[r2SCAN] a-InGaZnO₄ cooled at a rate of 270 × 10¹² K/s, O atom (bonded to 2 In and 2 Zn; 3.50 Å from the defect) at an O vacancy holding one H (charge +1; as H on metal; the missing O was bonded to 1 In and 3 Zn; nearest metals Zn at 1.9 Å, Zn at 2.3 Å, In at 2.6 Å, Zn at 2.9 Å and Ga at 3.2 Å) (remark: such values missed their lab check; a learned potential made the glass; includes a lasting rearrangement of the glass): quadrupole coupling C_Q of ¹⁷O = 4.85 MHz, field-gradient asymmetry η = 0.72
[r2SCAN] amorphous 1:3:6 indium-gallium-zinc oxide, O atom (bonded to 1 Ga and 2 Zn; 2.66 Å from the defect) at interstitial H (charge -1; as a hydroxyl; nearest metals Zn at 2.5 Å, Ga at 2.5 Å, In at 2.6 Å, Zn at 2.6 Å and Zn at 2.9 Å) (remark: such values missed their lab check; a learned potential made the glass; metals trap two of the electrons, and in HSE06 such forms are almost never as stable as charge +1; includes a lasting rearrangement of the glass): quadrupole coupling C_Q of ¹⁷O = 4.57 MHz, field-gradient asymmetry η = 0.11
[r2SCAN] amorphous In-Ga-Zn oxide (In:Ga:Zn = 5:1:3), O atom (bonded to 3 In; 3.42 Å from the defect) at an O vacancy (charge 0; the missing O was bonded to 3 In and 1 Zn; nearest metals In at 1.7 Å, In at 1.9 Å, Zn at 2.2 Å, In at 2.7 Å and In at 3.5 Å) (remark: such values missed their lab check; a learned potential made the glass): quadrupole coupling C_Q of ¹⁷O = 4.81 MHz, field-gradient asymmetry η = 0.21
[LAK on r2SCAN geometries] amorphous ternary oxide containing indium and zinc in a mole ratio of 2 to 1, O atom (bonded to 4 In; 2.97 Å from the defect) at interstitial H (charge -1; as H on metal; nearest metals In at 1.8 Å, In at 2.1 Å, In at 2.7 Å, Zn at 3.1 Å and Zn at 3.4 Å) (remark: such values missed their lab check; a learned potential made the glass; usually not the lowest form at this charge): quadrupole coupling C_Q of ¹⁷O = -1.76 MHz
[HSE06 on r2SCAN geometries] amorphous 4:2:3 indium-gallium-zinc oxide, O atom (bonded to 4 In; 3.95 Å from the defect) at an O vacancy holding one H (charge +1; as H on metal; the missing O was bonded to 1 In, 1 Ga and 2 Zn; nearest metals Ga at 1.7 Å, Zn at 2.1 Å, In at 2.5 Å, Zn at 2.8 Å and Zn at 3.5 Å) (remark: such values missed their lab check; a learned potential made the glass): quadrupole coupling C_Q of ¹⁷O = 2.46 MHz